First-principles data

1. non-crystalline In-Zn oxide of metal composition In:Zn = 1:1, O atom (bonded to 3 Zn at 1.93 to 1.97 Å), undefected host, quenched structure no. 1: LAK on r2SCAN geometries (remark: such values missed their lab check; a learned potential made the glass) ¹⁷O quadrupole coupling constant (C_Q) 4.32 MHz